Simulation summary

| compound | space group | case | functional | result |
|---|---|---|---|---|
| Ta<sub>4</sub>W<sub>5</sub> | P-3m1 | - | PET-OMat-S (machine-learned potential) | wavenumber of the lowest-lying optical phonon at the Brillouin zone centre (negative if imaginary) 95.85 cm-1 |
| RaPbSO6 | P312 | - | DFT-LDA | wavenumber of the lowest-lying optical phonon at the Brillouin zone centre (negative if imaginary) 64.66 cm-1 |
| ordered BaZnSi<sub>0.5</sub>Sn<sub>0.5</sub> | P-6m2 | - | PET-MAD-S 1.6 (machine-learned potential) | wavenumber of the lowest-lying optical phonon at the Brillouin zone centre (negative if imaginary) 63.37 cm-1 |
| Sn<sub>2</sub>Ge<sub>7</sub>Si<sub>3</sub> | P3m1 | sheared by +1.5% between the [1-100] and [11-20] axes | PET-OMat-S (machine-learned potential) | wavenumber of the lowest-lying optical phonon at the Brillouin zone centre (negative if imaginary) 34.68 cm-1 |
| 4H-tin disulfide | P6<sub>3</sub>mc | sheared by +1.5% between the [1-100] and [11-20] axes | HSE06+D3 | wavenumber of the lowest-lying optical phonon at the Brillouin zone centre (negative if imaginary) 19.56 cm-1 |
| LiFeO6Cl | P312 | - | DFT (PBEsol) | wavenumber of the lowest-lying optical phonon at the Brillouin zone centre (negative if imaginary) -82.18 cm-1 |
| VInSbF6 | P3 | - | rVV10 | wavenumber of the lowest-lying optical phonon at the Brillouin zone centre (negative if imaginary) 78.62 cm-1 |
| Hf<sub>2</sub>ZrN | Immm | - | r2SCAN meta-GGA | wavenumber of the lowest-lying optical phonon at the Brillouin zone centre (negative if imaginary) 116.5 cm-1 |
| PNO<sub>2</sub>Cl<sub>6</sub> | C2/m | - | optB88-vdW | wavenumber of the lowest-lying optical phonon at the Brillouin zone centre (negative if imaginary) -484.4 cm-1 |
| černýite (copper cadmium tin sulfide) | - | +3.6% axial strain in the [100] direction | DFT-LDA | wavenumber of the lowest-lying optical phonon at the Brillouin zone centre (negative if imaginary) 57.80 cm-1 |
| Ag<sub>2</sub>CdSiTe<sub>4</sub> | I-42m | - | MACE-MPA-0 (machine-learned potential) | wavenumber of the lowest-lying optical phonon at the Brillouin zone centre (negative if imaginary) 35.20 cm-1 |
| LiCuSc<sub>2</sub>Se<sub>4</sub> | I-42m | sheared by +3.6% between the [100] and [001] axes | r2SCAN meta-GGA | wavenumber of the lowest-lying optical phonon at the Brillouin zone centre (negative if imaginary) 60.02 cm-1; average high-frequency dielectric constant 6.238; directionally averaged long-wavelength refractive index 2.498 |
| Hg<sub>2</sub>ZnSSe<sub>2</sub> | P3m1 | - | Stillinger-Weber (force field) | wavenumber of the lowest-lying optical phonon at the Brillouin zone centre (negative if imaginary) 26.62 cm-1 |
| ordered AgGaS<sub>1.5</sub>Te<sub>0.5</sub> | C2 | - | r2SCAN meta-GGA | wavenumber of the lowest-lying optical phonon at the Brillouin zone centre (negative if imaginary) 24.29 cm-1 |
| ZrTeS<sub>4</sub> | P2/m | sheared by +1.8% between the [100] and [010] axes | PET-OMat-S+D3(BJ) (machine-learned potential) | wavenumber of the lowest-lying optical phonon at the Brillouin zone centre (negative if imaginary) 49.24 cm-1 |
| Rb2CuAuC4 | Pmmm | - | HSE06 hybrid DFT | wavenumber of the lowest-lying optical phonon at the Brillouin zone centre (negative if imaginary) 25.30 cm-1 |
| Hf<sub>2</sub>Sn | I4/mmm | - | HSE06 hybrid DFT | wavenumber of the lowest-lying optical phonon at the Brillouin zone centre (negative if imaginary) 144.1 cm-1 |
| Hf<sub>3</sub>InN | Pm-3m | - | DFT (PBEsol) | wavenumber of the lowest-lying optical phonon at the Brillouin zone centre (negative if imaginary) 97.52 cm-1 |
| B1 indium phosphide | - | -2.25% axial strain in the [111] direction | r2SCAN meta-GGA | wavenumber of the lowest-lying optical phonon at the Brillouin zone centre (negative if imaginary) 160.3 cm-1 |
| Ba<sub>4</sub>Ge<sub>3</sub>O<sub>10</sub> | I4/mmm | -0.75% axial strain in the [110] direction | DFT (PBEsol) | wavenumber of the lowest-lying optical phonon at the Brillouin zone centre (negative if imaginary) 64.52 cm-1 |
| Pt<sub>3</sub>In | I4/mmm | - | MACE-MPA-0 (machine-learned potential) | wavenumber of the lowest-lying optical phonon at the Brillouin zone centre (negative if imaginary) 60.53 cm-1 |
| ordered CdPbAs<sub>0.5</sub>PSb<sub>0.5</sub> | C2 | - | PET-MAD-S 1.6 (machine-learned potential) | wavenumber of the lowest-lying optical phonon at the Brillouin zone centre (negative if imaginary) 41.34 cm-1 |
| ilmenite-type zinc metastannate | - | +1.2% axial strain in the [0001] direction | r2SCAN meta-GGA | wavenumber of the lowest-lying optical phonon at the Brillouin zone centre (negative if imaginary) 115.3 cm-1 |
| NaICl<sub>2</sub> | C2/c | +1% biaxial strain parallel to (001) | PBE0 | wavenumber of the lowest-lying optical phonon at the Brillouin zone centre (negative if imaginary) 31.69 cm-1 |
| MoSiSb | I4mm | - | DFT (PBEsol) | wavenumber of the lowest-lying optical phonon at the Brillouin zone centre (negative if imaginary) 145.3 cm-1; ρ<sub>ph</sub>(300 K) in the ab plane 22.41 uOhm cm; 300 K lattice-scattering resistivity along c 14.09 uOhm cm; electron-phonon interaction constant lambda 0.587; electron MFP at 300 K 5.961 nm |
| ordered Hg<sub>0.75</sub>Zn<sub>0.25</sub>Se<sub>0.25</sub>Te<sub>0.75</sub> | Pmm2 | +2.4% biaxial strain parallel to (001) | r2SCAN meta-GGA | wavenumber of the lowest-lying optical phonon at the Brillouin zone centre (negative if imaginary) 19.64 cm-1 |
| zinc metagermanate | Amm2 | +1.6% axial strain in the [010] direction | DFT (PBEsol) | wavenumber of the lowest-lying optical phonon at the Brillouin zone centre (negative if imaginary) 66.41 cm-1; average high-frequency dielectric constant 3.449; directionally averaged long-wavelength refractive index 1.857 |
| LuSbO<sub>4</sub> | I4<sub>1</sub>/a | fixed LaSbO<sub>4</sub> cell | r2SCAN meta-GGA | wavenumber of the lowest-lying optical phonon at the Brillouin zone centre (negative if imaginary) 57.38 cm-1 |
| Pb<sub>4</sub>GeS<sub>4</sub>Se | R3m | fixed Pb<sub>4</sub>SnS<sub>4</sub>Se cell | HSE06 hybrid DFT | wavenumber of the lowest-lying optical phonon at the Brillouin zone centre (negative if imaginary) -65.33 cm-1 |
| YInSe<sub>2</sub> | R3m | - | DFT (PBEsol) | wavenumber of the lowest-lying optical phonon at the Brillouin zone centre (negative if imaginary) 48.64 cm-1; mean κ<sub>lat</sub> (T = 300 K) 0.804 W m-1 K-1; lattice thermal conductivity perpendicular to the c axis at 300 K 0.957 W m-1 K-1; c-axis lattice thermal conductivity at 300 K 0.500 W m-1 K-1; Tr(κ<sub>L</sub>)/3 at 300 K with zero isotopic mass variance 0.806 W m-1 K-1 |
| Ag3PS4 | Pmn21 | +1.5% biaxial strain in the (001) plane | r2SCAN meta-GGA | wavenumber of the lowest-lying optical phonon at the Brillouin zone centre (negative if imaginary) 26.96 cm-1 |
| CsZnCuSe2 | Cmme | - | DFT (PBEsol) | wavenumber of the lowest-lying optical phonon at the Brillouin zone centre (negative if imaginary) -48.10 cm-1; average high-frequency dielectric constant 5.889; directionally averaged long-wavelength refractive index 2.427 |